Simulation summary

When non-defect O atom near the interface of a-InGaZnO<sub>4</sub> with an a-SiO<sub>2</sub> overlayer (3.0 Å into the amorphous SiO2 from interface 2, total charge +1, reaction: O-H → H on another O, sought towards the channel's middle) is calculated with HSE06 + transition-state theory with a kT/h prefactor (remark: one path at one site in one model; not checked against measurements), the log10 k_−1 (k_−1 in s⁻¹, reverse step, ZPE-corrected) at 125 °C is 10.6 and the log10 k_−1 (k_−1 in s⁻¹, reverse step, ZPE-corrected) at 400 °C is 11.8.
We ran CCSD(T)//ωB97X-D3(BJ) on the gas-phase dissociative electron attachment e⁻ + PhOMe → OPh⁻ + CH3 (parent molecule: anisole) (remark: not checked against measurements) and found that its thermochemical threshold at 0 K is 0.48 eV.
When AlBr on the Al/Sc-terminated (111) surface of Al<sub>3</sub>Sc is calculated with r2SCAN+rVV10//rev-vdW-DF2 (remark: the same calculation in rev-vdW-DF2 missed its lab check), the adsorption energy E<sub>ads</sub> (negative = bound) is -2.55 eV and the energy of formation from Al(s), HBr(g) and H<sub>2</sub>(g) is -1.81 eV.
When N adlayer on MnP-structured RhSi(011), Si-terminated, indexed in the b < a < c axis setting (periodic surface cell of 1.58 square nanometres) is calculated with rev-vdW-DF2 (remark: the surface itself rearranges; lies above a mixture of thinner and denser layers in rev-vdW-DF2), the surface work function at 2.5 adsorbates/nm² is 4.95 eV, the mean Bader charge per adsorbate at 2.5 per nm² is -1.74 e, the surface work function at 5.1 adsorbates/nm² is 5.14 eV and the mean Bader charge per adsorbate at 5.1 per nm² is -1.76 e.
We ran PBEsol on HSE06 geometries on Cu on Zr's site in monoclinic ZrO2 in P21/c (charge -2, spin 1/2, about C1 symmetry, nucleus: O with 1 Cu at 2.10 Å and 3 Zr at 2.14 to 2.26 Å, 2.1 Å from the atom with the most spin) and found that its a<sub>iso</sub>(¹⁷O) is -41.9 MHz, its oxygen-17 anisotropic hyperfine constant b, defined by A∥ = a + 2b is -15.7 MHz, its ¹⁷O C<sub>Q</sub> is -2.06 MHz and its Voronoi spin population of the atom is 0.097 electrons.
When an In atom (neighbours O at 2.01, 2.03, 2.17 and 2.54 Å; H at 1.82 Å; nearest metal Ga at 2.97 Å; 1.62 Å from the defect) at an O vacancy holding one H (charge 0; as H on metal; the missing O was bonded to 2 In, 1 Ga and 1 Zn; nearest metals In at 1.6 Å, Ga at 2.3 Å, Zn at 2.3 Å, In at 2.4 Å and Ga at 3.4 Å) in a-InGaZnO<sub>4</sub> obtained at a quenching rate of 3 K ps⁻¹ is calculated with r2SCAN meta-GGA (remark: a learned potential made the glass; it may ionize in a larger cell; this form is never the stable one in HSE06), the s-projected atomic spin population (PAW sphere) is -0.002 electrons, the α minus β p-electron population in the atom's PAW sphere is 0.001 electrons and the l = 2 spin population in the atom's PAW augmentation sphere is 0.008 electrons.
We ran scalar-relativistic Hartree-Fock on a pair of neutral Rb and Au atoms in vacuum (lowest state found, E(AB) − E(A) − E(B)) (remark: not checked against measurements) and found that its interaction energy at a separation of 1.4 Å is 45.17 eV, its interaction energy at a separation of 1.5 Å is 30.34 eV, its interaction energy at a separation of 1.6 Å is 20.55 eV, its interaction energy at a separation of 1.8 Å is 9.613 eV, its interaction energy at a separation of 2 Å is 4.471 eV and its interaction energy at a separation of 2.2 Å is 1.847 eV.
When a free-standing 0.75 nm thick (110) film of TiN in Fm-3m (5 atomic layers) is calculated with r2SCAN meta-GGA, the g(E<sub>F</sub>), electronic density of states per atom at the Fermi level is 0.471 states/(eV atom).
When zb-GaN:Sc with Sc on 50% of cation sites (stress-free, Ga<sub>24</sub>Sc<sub>24</sub>N<sub>48</sub> SQS supercell, one configuration) is calculated with HSE06 on r2SCAN+rVV10 geometries (remark: not checked against measurements), the VBO vs. wurtzite phase, anion-site alignment is 0.08 eV and the CBM offset from the wurtzite phase with alignment at the anions is 0.52 eV.
We ran PBE0-D3(BJ) on the gas-phase reaction SiH3(OPh) → SiH2 + phenol (remark: not checked against measurements) and found that its enthalpy of activation at 298 K (one step) is 312.7 kJ mol⁻¹ and its single-step entropy of activation, ΔS‡, at 298 K and 1 bar is 9 J/(mol K).
When the gas-phase protolysis CuCl + (CH3)3CNH2 → Cu((CH3)3CNH) + HCl is calculated with ωB97X-D3(BJ), the d(Cu–N) of the new bond in the first product is 1.83 Å, the MBO of the newly formed Cu–N bond in product 1 is 0.96, the first product's Hirshfeld charge on copper is 0.35 e, the H-Cl distance (new bond, second product) is 1.28 Å and the Mayer bond index for the H-Cl bond formed in the second product is 0.99.
We ran r2SCAN on HSE06 geometries on a vacancy of Al in theta-Al2O3 in C2/m (charge -2, spin 1/2, on the Al site with 4 O at a mean 1.77 Å, about Cs symmetry, nucleus: O with 4 Al at 1.80 to 2.07 Å, 2.62 Å from the atom with the most spin, mean of 2 alike) (remark: in a test radical the isotropic part was over 25% off the all-electron value) and found that its a<sub>iso</sub>(¹⁷O) is -8.55 MHz and its oxygen-17 anisotropic hyperfine constant b, defined by A∥ = a + 2b is -6.84 MHz.
When the gas-phase reaction CH2Cl2 → CH2Cl + Cl is calculated with r2SCAN-D4//PBE0-D3(BJ), the enthalpy of bond dissociation at 298 K is 313.9 kJ mol⁻¹.
When dicobalt hexacarbonyl tert-butylacetylene adsorbed on bare AlN(10-10) (coverage 0.59 per nm², intact) is calculated with r2SCAN+rVV10 (remark: not checked against measurements; at best metastable, as a reacted form is lower in r2SCAN+rVV10), the adsorption energy (negative if bound) is -5.52 eV.
When NH<sub>3</sub>(ads) on Cu(111) (periodic surface cell of 0.9 square nanometres) is calculated with rev-vdW-DF2, the average binding energy per adsorbate at 1.1 per nm², with negative meaning bound is -0.67 eV, the average binding energy per adsorbate at 2.2 per nm², with negative meaning bound is -0.59 eV, the average binding energy per adsorbate at 3.3 per nm², with negative meaning bound is -0.52 eV, the average binding energy per adsorbate at 4.4 per nm², with negative meaning bound is -0.47 eV and the average binding energy per adsorbate at 6.7 per nm², with negative meaning bound is -0.30 eV.
When beryllium incorporated on the carbon sublattice (Be<sub>C</sub>) in 3C-CSi (uncharged, 2 unpaired e⁻) is calculated with HSE06 hybrid DFT (remark: from a small supercell, whose images affect the defect strongly), the shortest Be–Si interatomic distance is 2.01 Å, the spring constant for stretching between beryllium and the closest silicon atom is 12.2 eV/Å², the 2nd shortest Be-Si interatomic distance around Be is 2.02 Å, the radial Be–Si force constant k<sub>r</sub> (2nd closest neighbouring Si atom) is 9.7 eV/Å², the 3rd to 4th shortest Be–Si interatomic distance is 2.06 Å and the radial force constant per pair for the 3rd to 4th shortest Be–Si distances is 9.3 eV/Å².